Simulation summary

We ran r²SCAN+rVV10 shifted to the HSE06 gap on C₁₈H₂₀Li₂O₁₂ (space group #2) and found that its refractive index in the long-wavelength limit is 1.80, its electronic dielectric constant is 3.23, its 589 nm refractive index is 1.89, its long-wavelength birefringence is 0.467, its birefringence at 589 nm is 0.599 and its photon energy at which the direct absorption coefficient reaches 1 μm⁻¹ is 2.63 eV.
When TiV(PO₄)₂ (space group #1) is calculated with r²SCAN+U shifted to the HSE06 gap, the refractive index in the long-wavelength limit is 1.88, the electronic dielectric constant is 3.55, the 589 nm refractive index is 1.91, the long-wavelength birefringence is 0.182, the birefringence at 589 nm is 0.131 and the photon energy at which the direct absorption coefficient reaches 1 μm⁻¹ is 1.67 eV.
When Tl₂Cd₃Cl₈ (space group #12) is calculated with r²SCAN+rVV10 shifted to the HSE06 gap, the refractive index in the long-wavelength limit is 1.86, the electronic dielectric constant is 3.47, the 589 nm refractive index is 1.91, the long-wavelength birefringence is 0.039, the birefringence at 589 nm is 0.046 and the V-number is 27.
When Rb₂NaScAt₆ (space group #225) is calculated with r²SCAN+rVV10 shifted to the HSE06 gap, the refractive index in the long-wavelength limit is 2.06, the electronic dielectric constant is 4.23, the 589 nm refractive index is 2.19, the V-number is 9.1, the photon energy at which the direct absorption coefficient reaches 1 μm⁻¹ is 3.04 eV and the theoretical absorption onset energy minus bandgap is 0.13 eV.